Computed values

According to DFT-PBE, trigonal TlPbGaF6 (P3) has a net magnetization of 0.00 μB per atom.
At the DFT-r2SCAN level, tetragonal LaYPd6 (P4/mmm) shows a crystallographic density D_x of 10.08 g/cm3, a decomposition energy (negative if stable) of 0 meV per atom, a cohesive energy of the solid of 4.93 eV per atom and an electronic DOS g(E_F) of 0.26 per eV per atom.